Computed values

Compound	Space group	Case	Functional	Result
BaPt2Zn2	I4/mmm	-	PBEsol	density 10.75 g/cc; total density of states (TDOS) at EF 0.39 per eV per atom
NbBeGa2	I4/mmm	-	r2SCAN	density 7.06 g/cc; energy relative to competing phases 127 meV atom⁻¹; cohesive energy (E_coh) 4.19 eV per atom; total density of states (TDOS) at EF 0.27 per eV per atom
BaBiS2F	P21/m	-	r2SCAN+rVV10	energy relative to competing phases 16 meV atom⁻¹
La3TiSb5	P63/mcm	-	r2SCAN+rVV10	density 7.16 g/cc; energy relative to competing phases -18 meV atom⁻¹; cohesive energy (E_coh) 4.69 eV per atom; total density of states (TDOS) at EF 0.31 per eV per atom
CsGeBr3	P4mm	-	r2SCAN+rVV10 with independent particles and r2SCAN+rVV10's gap, where absorption reaches 1 per μm	optical absorption edge taken at α = 1 μm⁻¹ 0.80 eV
Lu2AgCuTe4	P3m1	-	r2SCAN	electronic contribution to the dielectric constant 9.60
Cd2BeSi2O7	P-421m	-	r2SCAN	cell volume per atom 11.1 A^3/atom
LaCd2SbO6	P21	-	r2SCAN	cell volume per atom 13.4 A^3/atom
Ta4N5	I4/m	-	r2SCAN, for the best-conducting or the mean polarisation	lowest plasmon resonance energy (max-conductivity or avg. polarization) 17.84 eV
In2SiF6	P-3m1	-	HSE06	computed direct band gap 4.92 eV; computed Eg (with SOC) 4.69 eV
LaCu4PO	P-3	-	r2SCAN+rVV10, from the Fermi surface	mean plasma frequency 2.35 eV
SrAu2	P6/mmm	wavelength: 633, thickness: 10	PBEsol, for the best-conducting or the mean polarisation	lowest plasmon resonance energy (max-conductivity or avg. polarization) 2.62 eV